{"formula": "Ca2RhAl3 intermetallic", "sg": "R-3m", "xc": "DFT-r2SCAN", "DOS(EF) [per eV per atom]": 0.45}
{"formula": "BaPt2Si2", "sg": "Fddd", "xc": "DFT-r2SCAN", "DOS(EF) [per eV per atom]": 0.49}
{"formula": "Ti4Ni3Ru intermetallic", "sg": "P4/mmm", "xc": "DFT-r2SCAN", "DOS(EF) [per eV per atom]": 0.78}
{"formula": "Ho5Co2Bi intermetallic", "sg": "I4/mcm", "xc": "DFT-r2SCAN", "DOS(EF) [per eV per atom]": 0.59}
{"formula": "Ba2AuIn4Ga3", "sg": "P-4m2", "xc": "DFT-r2SCAN", "DOS(EF) [per eV per atom]": 0.36}
{"formula": "Ca3AgIn3Si2 (calcium silver indium silicide)", "sg": "P-62m", "xc": "DFT-r2SCAN", "DOS(EF) [per eV per atom]": 0.18}
{"formula": "Ni7CuZn4", "sg": "P-1", "xc": "DFT-r2SCAN", "DOS(EF) [per eV per atom]": 0.72}
{"formula": "Mn3Au5 intermetallic", "sg": "P4/mmm", "xc": "DFT-r2SCAN", "DOS(EF) [per eV per atom]": 0.33}
{"formula": "Pd4Al3Si (palladium aluminum silicide)", "sg": "R3", "xc": "DFT-r2SCAN", "DOS(EF) [per eV per atom]": 0.20}
{"formula": "As4 Hf1 Ni1 Pd3 Ti2", "sg": "Pm", "xc": "DFT-r2SCAN", "DOS(EF) [per eV per atom]": 0.15}
{"formula": "ScGaAl6", "sg": "Cmmm", "xc": "DFT-r2SCAN", "DOS(EF) [per eV per atom]": 0.35}
{"formula": "Sc4SnGe2", "sg": "I-42d", "xc": "DFT-r2SCAN", "DOS(EF) [per eV per atom]": 0.16}
{"formula": "SrPdPt2 intermetallic", "sg": "R-3m", "xc": "DFT-r2SCAN", "DOS(EF) [per eV per atom]": 0.64}
{"formula": "NiPd2Zn5", "sg": "I4/mmm", "xc": "DFT-r2SCAN", "DOS(EF) [per eV per atom]": 0.36}
{"formula": "Ti5Rh6Sn intermetallic", "sg": "Immm", "xc": "DFT-r2SCAN", "DOS(EF) [per eV per atom]": 0.50}
{"formula": "Ni3Cu intermetallic", "sg": "R-3m", "xc": "DFT-r2SCAN", "DOS(EF) [per eV per atom]": 1.02}